Calculated properties

formula & space group & system & theory & energy relative to the unstrained cell [meV/atom] & shear stress [GPa] \\
\hline
In3GaN3As & Amm2 & +3% shear strain between [001] and [100] & GFN1-xTB (tight binding) & 1.038 & 0.639 \\